First-principles data

According to PET-OMat-S (machine-learned potential), Ti2PtAl3 (space group Cmmm) has a minimum optical phonon frequency ω_min at the Γ point (imaginary modes negative) of 104.6 cm^-1.
At the CHGNet 0.3.0 (machine-learned potential) level, FeRuO4 (space group Imm2) shows a minimum optical phonon frequency ω_min at the Γ point (imaginary modes negative) of 102.2 cm^-1.